Compound & Symmetry & Case & Functional & Remark & Calculated band gap [eV] \\
\hline
rhombohedral CrW3ZrN5 & R3m & on the lattice of ZrNb3CrN5 & PBEsol+DMFT & - & 0.00 \\
rhombohedral ZnPb3S2Se2 & R3m & - & DFT-PBEsol & doubtful: the gap is so narrow that the bands may be crossed or inverted & 0.06 \\